DFT results

BaCdS2 (Pnma) | r2SCAN+rVV10 | heat capacity per unit mass at constant volume and 298 K 0.301 J/g·K
PSTm (#62) | DFT (r2SCAN) (remark: may be too low, without LO-TO splitting) | maximum phonon frequency 418 cm^-1